Simulation summary

2H-phase MoSe2 (P63/mmc) with 2% V-for-Mo substitution (dopant concentration 3.2×10²⁰ cm⁻³), layered bulk crystal, periodic neutral dopants, pristine r2SCAN+rVV10 cell, no SOC / TASK on r2SCAN+rVV10 geometries (remark: the same calculation in HSE06 missed its lab check) / hole effective mass from the plasma frequency 0.961 m_e / bare free-carrier plasmon energy 0.681 eV
OH-terminated α-cristobalite SiO2(101), 4.9 single SiOH/nm², reaction O-H* + Mo(NtBu)2(NMe2)2 → O-Mo(NtBu)(NHtBu)(NMe2)2* (addition across a double bond), A = 1.63 nm² per surface cell / transition-state theory on HSE06-D3(BJ)//r2SCAN+rVV10 (remark: not checked against measurements) / log10(k/s⁻¹) from the adsorbed state at 100 °C 8.1 / log10(k/s⁻¹) from the adsorbed state at 200 °C 9.1 / log10(k/s⁻¹) from the adsorbed state at 300 °C 9.7 / log10(k/s⁻¹) from the adsorbed state at 400 °C 10.1
bilayer of α-In2Se3-type Ga2Se3 (fourfold side down) on α-In2Se3-type Ga2Se3 (fourfold side up) midway between AcBbA BaAcB and AcBbA CbBaC stacking, stacking listed bottom to top, anions in uppercase / HSE06-D3(BJ) on r2SCAN+rVV10 geometries (remark: not checked against measurements; sensitive to the layer spacing, which this method didn't relax) / energy relative to AcBbA BaAcB stacking 20.91 meV per unit cell
initially clean amorphous Al2O3 after adsorption of 0.9 HF/nm², surface area of 1.11 nm² per cell / r2SCAN+rVV10 (remark: a rebuilt layer, which a real surface needn't reach; one patch of a glass that a learned potential made) / vacuum level shift relative to the unmodified surface, referenced to the electrostatic potential deep in the slab 0.23 eV
the reaction Ru(hfac)(CO)* → Ru(hfac)* + CO* on Ru(0001), hfac: hexafluoroacetylacetonate / RPBE//rev-vdW-DF2 (remark: this method puts whole depositions too far uphill) / reaction energy relative to isolated adsorbed species, without coadsorbate interactions 0.11 eV
reduced-density amorphous InGaZnO4 (ρ = 4.75 g cm⁻³), O atom (neighbours In at 2.16 Å (which has 5 O), Zn at 2.18 Å (4 O), In at 2.24 Å (5 O), In at 2.26 Å (6 O)), lower-energy rearrangement of defect-free quenched sample 1, with a broadening of 1 eV, photon energies calibrated to the peak measured for ZnO / LAK with a full core hole on r2SCAN geometries (remark: not checked against measurements; a learned potential made the glass) / σ_peak (O K-edge absorption, 1st of 3 peaks) 0.92 Mb / O K-edge absorption cross section at the 2nd of 3 peaks 0.92 Mb / oxygen K-edge X-ray absorption cross section at peak 3 of 3 0.39 Mb
amorphous In-Ga-Zn oxide (In:Ga:Zn = 3:2:1), O atom (bonded to 1 In, 1 Ga and 1 Zn; 2.55 Å from the defect) at an O vacancy holding two H (charge 0; as two H on metals; the missing O was bonded to 2 In and 1 Zn; nearest metals In at 2.0 Å, Zn at 2.3 Å, In at 2.4 Å, Ga at 2.8 Å and Ga at 3.4 Å) / DFT (r2SCAN) (remark: not checked against measurements; a learned potential made the glass; with the core hole its sign may differ) / initial-state chemical shift of the O 1s binding energy from its mean in the defect-free film -0.43 eV / change in the atom's initial-state O 1s binding energy on introducing the defect 0.30 eV
Σ19 (532)[-111] symmetric tilt grain boundary in rock-salt MgO / DFT (r2SCAN) / largest interstitial void radius, measured to the nearest nucleus 2.16 Å
amorphous indium gallium zinc oxide with an atomic ratio of In:Ga:Zn = 2:1:1, In atom (bonded to 5 O at 2.05 to 2.29 Å), no defects, quench #6 / r2SCAN with semicore states (remark: such values missed their lab check, which had only other elements; a learned potential made the glass; the sign means little, as η is near 1) / QCC C_Q for In-115 265 MHz
cubic La2O3 (space group Ia-3), Ge dopant on a La site (Ge_La), site 8a, first coordination shell 6 × O, average site–O distance 2.45 Å / DD-RSH-CAM / nearest-neighbor Ge-O distance (charge state +1) 1.76 Å / Ge off-site displacement, q = +1 0.73 Å / nearest-neighbor Ge-O distance (charge state -1) 1.91 Å / Ge off-site displacement, q = -1 0.61 Å
the gas-phase dissociation InCl(NEtMe)⁺ (rearranged) → InCl + NEtMe⁺ (rearranged) / ωB97M-V//ωB97X-D3(BJ) (remark: not checked against measurements; the ion is at best metastable) / dissociation energy at 0 K -1.32 eV
B20 CoSi, Pd dopant on a Co site (Pd_Co) / DFT (r2SCAN) (remark: not checked against measurements) / V_rel 6.3 Å³ / rate of change of formation energy with (001) in-plane biaxial tensile strain -120 meV/% / dE_f/dε (uniaxial stress ∥ [100], tensile ε > 0) -43 meV/%